First-principles data

In<sub>2</sub>O<sub>3</sub> in the amorphous phase, In atom (bonded to 5 O and 1 H; to 6 O without the defect; 1.96 Å from the defect) at an O vacancy holding one H (charge -1; as H on metal; the missing O was bonded to 3 In; nearest metals In at 1.4 Å, In at 1.9 Å, In at 2.3 Å, In at 3.1 Å and In at 3.8 Å)
functional: r2SCAN
remark: not checked against measurements; a learned potential made the glass; metals trap two of the electrons, and in HSE06 such forms are almost never as stable as charge +1; without the cell's charged background, about 0.2 eV higher per unit of positive charge; with the core hole its sign may differ
initial-state In 1s binding energy relative to the average for indium in the defect-free film: 0.29 eV
In 1s BE shift (initial state only, same atom, defective minus pristine): 0.27 eV

amorphous In-Ga-Zn oxide (In:Ga:Zn = 1:3:2), In atom (with a share of the trapped electrons; neighbours O at 2.14 and 2.43 Å; nearest metal Ga at 3.01 Å; 2.57 Å from the defect) at interstitial H (charge -1; as a hydroxyl; nearest metals Ga at 2.4 Å, Ga at 2.4 Å, In at 2.6 Å, In at 2.6 Å and Ga at 3.0 Å)
functional: r2SCAN
remark: not checked against measurements; a learned potential made the glass; it may ionize in a larger cell; metals trap two of the electrons, and in HSE06 such forms are almost never as stable as charge +1; without the cell's charged background, about 0.2 eV higher per unit of positive charge; with the core hole its sign may differ
initial-state In 1s binding energy relative to the average for indium in the defect-free film: 0.03 eV
In 1s BE shift (initial state only, same atom, defective minus pristine): -0.60 eV

InGaZnO<sub>4</sub> in the amorphous phase, In atom (bonded to 4 O and 1 H; to 5 O without the defect; 1.97 Å from the defect) at an O vacancy holding one H (charge -1; as H on metal; the missing O was bonded to 1 In and 2 Zn; nearest metals Zn at 1.9 Å, In at 2.2 Å, Zn at 2.4 Å, Ga at 3.0 Å and Zn at 3.5 Å)
functional: r2SCAN
remark: not checked against measurements; a learned potential made the glass; metals trap two of the electrons, and in HSE06 such forms are almost never as stable as charge +1; without the cell's charged background, about 0.2 eV higher per unit of positive charge; with the core hole its sign may differ
initial-state In 1s binding energy relative to the average for indium in the defect-free film: 0.58 eV
In 1s BE shift (initial state only, same atom, defective minus pristine): 0.47 eV

amorphous In-Ga-Zn oxide (In:Ga:Zn = 4:1:1), In atom (bonded to 6 O; 3.90 Å from the defect) at an O vacancy holding one H (charge +1; as H on metal; the missing O was bonded to 2 In, 1 Ga and 1 Zn; nearest metals Ga at 2.0 Å, Zn at 2.2 Å, In at 2.4 Å, In at 2.6 Å and In at 2.8 Å)
functional: r2SCAN
remark: not checked against measurements; a learned potential made the glass; without the cell's charged background, about 0.2 eV higher per unit of positive charge; with the core hole its sign may differ
initial-state In 1s binding energy relative to the average for indium in the defect-free film: 0.07 eV
In 1s BE shift (initial state only, same atom, defective minus pristine): 0.15 eV

amorphous In-Ga-Zn oxide (In:Ga:Zn = 3:1:2), In atom (bonded to 4 O and 1 H; to 5 O without the defect; 2.03 Å from the defect) at an O vacancy holding one H (charge +1; as H on metal; the missing O was bonded to 1 In, 1 Ga and 2 Zn; nearest metals Ga at 1.7 Å, In at 2.2 Å, Zn at 2.9 Å, Zn at 3.0 Å and Zn at 3.0 Å)
functional: r2SCAN
remark: not checked against measurements; a learned potential made the glass; includes a lasting rearrangement of the glass; without the cell's charged background, about 0.2 eV higher per unit of positive charge; with the core hole its sign may differ
initial-state In 1s binding energy relative to the average for indium in the defect-free film: 0.44 eV
In 1s BE shift (initial state only, same atom, defective minus pristine): 0.29 eV

amorphous 3:1:1 indium-gallium-zinc oxide, In atom (bonded to 5 O; 3.97 Å from the defect) at interstitial H (charge -1; as a hydroxyl; nearest metals Zn at 2.3 Å, Zn at 2.4 Å, Ga at 2.5 Å, Ga at 2.6 Å and In at 2.6 Å)
functional: r2SCAN
remark: not checked against measurements; a learned potential made the glass; it may ionize in a larger cell; metals trap two of the electrons, and in HSE06 such forms are almost never as stable as charge +1; without the cell's charged background, about 0.2 eV higher per unit of positive charge; with the core hole its sign may differ
initial-state In 1s binding energy relative to the average for indium in the defect-free film: 0.20 eV
In 1s BE shift (initial state only, same atom, defective minus pristine): 0.12 eV

a-InGaO (In:Ga = 3:1), In atom (bonded to 5 O and 1 H; to 5 O without the defect; 1.97 Å from the defect) at an O vacancy holding one H (charge +1; as H on metal; the missing O was bonded to 3 In and 1 Ga; nearest metals In at 2.0 Å, In at 2.2 Å, In at 2.3 Å, Ga at 2.9 Å and In at 3.7 Å)
functional: r2SCAN
remark: not checked against measurements; a learned potential made the glass; without the cell's charged background, about 0.2 eV higher per unit of positive charge; with the core hole its sign may differ
initial-state In 1s binding energy relative to the average for indium in the defect-free film: 0.19 eV
In 1s BE shift (initial state only, same atom, defective minus pristine): 0.25 eV

amorphous In-Zn oxide (In:Zn = 2:1), In atom (bonded to 6 O; 3.84 Å from the defect) at interstitial H (charge +1; as a hydroxyl; nearest metals Zn at 2.3 Å, In at 2.6 Å, In at 2.6 Å, Zn at 2.6 Å and In at 2.9 Å)
functional: r2SCAN
remark: not checked against measurements; a learned potential made the glass; without the cell's charged background, about 0.2 eV higher per unit of positive charge; with the core hole its sign may differ
initial-state In 1s binding energy relative to the average for indium in the defect-free film: 0.16 eV
In 1s BE shift (initial state only, same atom, defective minus pristine): 0.15 eV

amorphous 2:3:1 indium-gallium-zinc oxide, In atom (bonded to 5 O; 3.41 Å from the defect) at interstitial H (charge +1; as a hydroxyl; nearest metals Ga at 2.4 Å, Zn at 2.8 Å, In at 2.8 Å, In at 3.4 Å and In at 3.5 Å)
functional: r2SCAN
remark: not checked against measurements; a learned potential made the glass; without the cell's charged background, about 0.2 eV higher per unit of positive charge; with the core hole its sign may differ
initial-state In 1s binding energy relative to the average for indium in the defect-free film: 0.03 eV
In 1s BE shift (initial state only, same atom, defective minus pristine): 0.03 eV

amorphous In-Ga-Zn oxide (In:Ga:Zn = 10:1:1), In atom (with a share of the trapped electrons; neighbours O at 2.09, 2.10 and 2.17 Å; nearest metal In at 3.01 Å; 1.44 Å from the defect) at an O vacancy (charge 0; the missing O was bonded to 3 In; nearest metals In at 1.4 Å, In at 2.1 Å, In at 2.2 Å, In at 3.2 Å and In at 3.6 Å)
functional: r2SCAN
remark: not checked against measurements; a learned potential made the glass; with the core hole its sign may differ
initial-state In 1s binding energy relative to the average for indium in the defect-free film: 0.33 eV
In 1s BE shift (initial state only, same atom, defective minus pristine): 0.22 eV

amorphous 4:2:3 indium-gallium-zinc oxide, In atom (neighbours O at 2.12, 2.22, 2.23, 2.24 and 2.60 Å; H at 1.87 Å; nearest metal Zn at 3.36 Å; 1.87 Å from the defect) at interstitial H (charge -1; as H on metal; nearest metals In at 1.9 Å, In at 1.9 Å, Zn at 3.5 Å, Zn at 3.5 Å and In at 3.6 Å)
functional: r2SCAN
remark: not checked against measurements; a learned potential made the glass; usually not the lowest form at this charge; includes a lasting rearrangement of the glass; without the cell's charged background, about 0.2 eV higher per unit of positive charge; with the core hole its sign may differ
initial-state In 1s binding energy relative to the average for indium in the defect-free film: 0.49 eV
In 1s BE shift (initial state only, same atom, defective minus pristine): 0.26 eV

amorphous In-Ga-Zn oxide (In:Ga:Zn = 5:1:6), In atom (bonded to 5 O; to 6 O without the defect; 2.25 Å from the defect) at an O vacancy (charge +2; the missing O was bonded to 4 In; nearest metals In at 1.8 Å, In at 2.2 Å, In at 2.2 Å, In at 2.8 Å and In at 3.6 Å)
functional: r2SCAN
remark: not checked against measurements; a learned potential made the glass; includes a lasting rearrangement of the glass; without the cell's charged background, about 0.2 eV higher per unit of positive charge; with the core hole its sign may differ
initial-state In 1s binding energy relative to the average for indium in the defect-free film: 0.26 eV
In 1s BE shift (initial state only, same atom, defective minus pristine): 0.10 eV

amorphous 1:2:1 indium-gallium-zinc oxide, In atom (bonded to 5 O; 3.74 Å from the defect) at an O vacancy holding one H (charge -1; as H on metal; the missing O was bonded to 1 Ga and 3 Zn; nearest metals Zn at 1.7 Å, Zn at 1.8 Å, Zn at 2.3 Å, Ga at 2.8 Å and In at 3.5 Å)
functional: r2SCAN
remark: not checked against measurements; a learned potential made the glass; metals trap two of the electrons, and in HSE06 such forms are almost never as stable as charge +1; without the cell's charged background, about 0.2 eV higher per unit of positive charge; with the core hole its sign may differ
initial-state In 1s binding energy relative to the average for indium in the defect-free film: 0.05 eV
In 1s BE shift (initial state only, same atom, defective minus pristine): 0.25 eV

a-InZnO (In:Zn = 5:1), In atom (with a share of the trapped electrons; neighbours O at 2.13, 2.25, 2.26 and 2.40 Å; nearest metal In at 2.89 Å; 1.94 Å from the defect) at an O vacancy holding one H (charge -1; as H on metal; the missing O was bonded to 3 In; nearest metals In at 1.9 Å, In at 2.0 Å, In at 2.4 Å, In at 2.7 Å and Zn at 4.0 Å)
functional: r2SCAN
remark: not checked against measurements; a learned potential made the glass; the structure isn't a minimum in HSE06; it may ionize in a larger cell; metals trap two of the electrons, and in HSE06 such forms are almost never as stable as charge +1; without the cell's charged background, about 0.2 eV higher per unit of positive charge; with the core hole its sign may differ
initial-state In 1s binding energy relative to the average for indium in the defect-free film: 0.34 eV
In 1s BE shift (initial state only, same atom, defective minus pristine): 0.33 eV

a-InGaO (In:Ga = 2:1), In atom (neighbours O at 2.11, 2.20, 2.22, 2.22 and 2.32 Å; H at 1.94 Å; nearest metal Ga at 3.06 Å; 1.94 Å from the defect) at an O vacancy holding one H (charge +1; as H on metal; the missing O was bonded to 3 In and 1 Ga; nearest metals In at 2.1 Å, Ga at 2.1 Å, In at 2.4 Å, In at 2.6 Å and In at 3.3 Å)
functional: r2SCAN
remark: not checked against measurements; a learned potential made the glass; without the cell's charged background, about 0.2 eV higher per unit of positive charge; with the core hole its sign may differ
initial-state In 1s binding energy relative to the average for indium in the defect-free film: 0.59 eV
In 1s BE shift (initial state only, same atom, defective minus pristine): 0.10 eV

amorphous 2:1:2 indium-gallium-zinc oxide, In atom (bonded to 6 O; 2.96 Å from the defect) at an O vacancy holding two H (charge +2; as one H on metal and a hydroxyl; the missing O was bonded to 2 In, 1 Ga and 1 Zn; nearest metals Zn at 1.9 Å, In at 2.2 Å, Ga at 2.4 Å, In at 2.6 Å and Zn at 3.2 Å)
functional: r2SCAN
remark: not checked against measurements; a learned potential made the glass; without the cell's charged background, about 0.2 eV higher per unit of positive charge; with the core hole its sign may differ
initial-state In 1s binding energy relative to the average for indium in the defect-free film: -0.46 eV
In 1s BE shift (initial state only, same atom, defective minus pristine): -0.06 eV

amorphous 2:1:1 indium-gallium-zinc oxide, In atom (bonded to 5 O and 1 H; to 6 O without the defect; 2.07 Å from the defect) at an O vacancy holding two H (charge +2; as one H on metal and a hydroxyl; the missing O was bonded to 3 In and 1 Zn; nearest metals Zn at 1.8 Å, In at 2.1 Å, In at 2.4 Å, In at 2.4 Å and Ga at 3.8 Å)
functional: r2SCAN
remark: not checked against measurements; a learned potential made the glass; without the cell's charged background, about 0.2 eV higher per unit of positive charge; with the core hole its sign may differ
initial-state In 1s binding energy relative to the average for indium in the defect-free film: 0.56 eV
In 1s BE shift (initial state only, same atom, defective minus pristine): 0.60 eV